Simulation summary

* SrMg2Zn2Si2 (R-3m): DFT (r2SCAN) electric field gradient (EFG) V_zz at silicon nuclei -1.55 ×10²¹ V/m², Si-site field-gradient asymmetry parameter 0.00
* FeAlSi (I4mm): DFT (r2SCAN) electric field gradient (EFG) V_zz at silicon nuclei -0.69 ×10²¹ V/m², Si-site field-gradient asymmetry parameter 0.00
* Rb2ReOCl5 (I4mm): r²SCAN+rVV10 electric field gradient (EFG) V_zz at rubidium nuclei 2.44 ×10²¹ V/m², Rb-site field-gradient asymmetry parameter 0.22, absolute value of eQV_zz/h at the rubidium nucleus 7.87 MHz, highest ν_NQR(Rb) 3.96 MHz, electric field gradient (EFG) V_zz at rhenium nuclei 23.0 ×10²¹ V/m², Re-site field-gradient asymmetry parameter 0.00
* Sr2Ru2Ga2C (C2/m): DFT (r2SCAN) electric field gradient (EFG) V_zz at strontium nuclei -1.70 ×10²¹ V/m², Sr-site field-gradient asymmetry parameter 0.36, absolute value of eQV_zz/h at the strontium nucleus 12.5 MHz, highest ν_NQR(Sr) 2.06 MHz, electric field gradient (EFG) V_zz at ruthenium nuclei 5.58 ×10²¹ V/m², Ru-site field-gradient asymmetry parameter 0.29